Computed values

Calculations on the (11$\bar{2}$0) surface plane of rhombohedral VTiHf$_{2}$N$_{4}$ (R$\bar{3}$m, no. 166) (6.2 Å thin film) with hybrid DFT (HSE06) yield a work function φ of 3.03 eV. With DFT (r2SCAN), we obtain for a molybdenum-on-iron substitution in tetragonal ZnAuFe (P4/nmm, no. 129) (on 1 of 8 sublattice sites) a lattice constant a of 3.073 Å, a c-axis length of 9.306 Å, a mean dopant–neighbour distance over the 9 closest atoms of 2.611 Å and a per-atom volume change ΔV/V$_{0}$ of 1.596 %. Calculations on the neutral hydrogen interstitial in cubic Cu$_{3}$TiS$_{4}$ (P$\bar{4}$3m, no. 215) (32 atoms/cell) with DFT (PBEsol) yield a density of states within about 0.4 eV of the Fermi energy of 0.606 states/eV per atom. With DFT (r2SCAN), we obtain for orthorhombic ZnAl$_{2}$Ga$_{2}$RuSc$_{3}$ (Amm2, no. 38) an average nearest-neighbor distance around Zn (CN = 6) of 2.650 Å. Calculations on zincblende copper(I) chloride (F$\bar{4}$3m, no. 216) with GFN1-xTB (tight binding) yield a max. Γ phonon freq. (computed cell) of 248.8 cm^-1. Calculations on a niobium-on-scandium substitution in cubic Ir$_{6}$Sc$_{2}$B (Fm$\bar{3}$m, no. 225) (on 1 of 8 sublattice sites) with hybrid DFT (HSE06) yield a density of states within about 0.4 eV of the Fermi energy of 0.283 states/eV per atom. Calculations on the (010) surface plane of monoclinic SbAlTe$_{3}$ (P2$_{1}$/m, no. 11) (8.1 Å thin film) with SCAN yield an E$_{vac}$ − E$_{CBM}$ of 4.14 eV. Calculations on the (100) surface plane of tetragonal FeCuSr$_{2}$O$_{3}$S (P4/nmm, no. 129) (5.8 Å thin film) with DFT (r2SCAN) (remark: doubtful: a reported test of magnetic order or of stability may not show what is said of it) yield a calculated band gap of 0.00 eV.